Simulation summary

Task: estimate the r2SCAN meta-GGA result for Mo-for-Si substitution at the (211) twin boundary in C11b WSi$_{2}$ (solute on the Si site 0.7 Å away from the interface plane, boundary area of 0.85 nm² per solute atom) (remark: not checked against measurements).
Answer: ΔE$_{seg}$ from a substitutional site in bulk WSi$_{2}$ (negative = attractive) -1.89 eV